Ru (ruthenium metal) (space group P6$_3$/mmc), pair of substitutional Ti and S atoms on the Ru sublattice, 96-site supercell, 2.62 Å apart, on lattice sites 2.65 Å apart, sharing 1 host neighbour by DFT (r2SCAN) => change in the relaxation volume on pairing 0.1 Å³, largest displacement of a host atom 0.07 Å, Bader charge of Ti 1.43 e, shortest Ti-Ru distance 2.66 Å, displacement of Ti off the lattice site 0.05 Å, Bader charge of S -0.61 e